Relaxed structures from a DFT study of a free-standing 1.75 nm thick (110) film of HfN (Fm-3m); 11 atomic layers

They can include metastable forms, forms that only their symmetry keeps from distorting, and reference structures, such as a clean host or a free molecule. Many lattices were held, and may come from another functional.

A film (11 Hf and 11 N atoms), relaxed in PBEsol:
22
Lattice="3.1866 0 0 0 4.5065 0 0 0 30.9" pbc="T T F"
Hf 0 0 7.632
N 0 2.253 7.608
Hf 1.593 2.253 9.028
N 1.593 0 9.078
Hf 0 0 10.683
N 0 2.253 10.712
N 1.593 0 12.279
Hf 1.593 2.253 12.295
Hf 0 0 13.866
N 0 2.253 13.863
N 1.593 0 15.45
Hf 1.593 2.253 15.45
Hf 0 0 17.034
N 0 2.253 17.037
N 1.593 0 18.621
Hf 1.593 2.253 18.605
Hf 0 0 20.217
N 0 2.253 20.188
N 1.593 0 21.822
Hf 1.593 2.253 21.872
Hf 0 0 23.268
N 0 2.253 23.292

A film (11 Hf and 11 N atoms), relaxed in r2SCAN:
22
Lattice="3.1866 0 0 0 4.5065 0 0 0 30.9" pbc="T T F"
Hf 0 0 7.489
N 0 2.253 7.583
N 1.593 0 9.033
Hf 1.593 2.253 8.974
Hf 0 0 10.64
N 0 2.253 10.668
N 1.593 0 12.256
Hf 1.593 2.253 12.262
N 0 2.253 13.844
Hf 0 0 13.869
N 1.593 0 15.45
Hf 1.593 2.253 15.45
Hf 0 0 17.031
N 0 2.253 17.056
N 1.593 0 18.644
Hf 1.593 2.253 18.638
N 0 2.253 20.232
Hf 0 0 20.26
N 1.593 0 21.867
Hf 1.593 2.253 21.926
N 0 2.253 23.317
Hf 0 0 23.411

A film (11 Hf and 11 N atoms, net moment 1.6 μB), relaxed in r2SCAN:
22
Lattice="3.1866 0 0 0 4.5065 0 0 0 30.9" pbc="T T F"
Hf 0 0 7.497
N 0 2.253 7.598
N 1.593 0 9.013
Hf 1.593 2.253 8.978
Hf 0 0 10.637
N 0 2.253 10.67
N 1.593 0 12.26
Hf 1.593 2.253 12.262
N 0 2.253 13.837
Hf 0 0 13.87
N 1.593 0 15.45
Hf 1.593 2.253 15.45
Hf 0 0 17.03
N 0 2.253 17.063
N 1.593 0 18.64
Hf 1.593 2.253 18.638
N 0 2.253 20.23
Hf 0 0 20.263
N 1.593 0 21.887
Hf 1.593 2.253 21.922
N 0 2.253 23.302
Hf 0 0 23.403
